We ran PBEsol on Si: the Si(001) surface with 3 N and 2 H added, structure b355f9 and found that its energy from the start is 0.11 eV.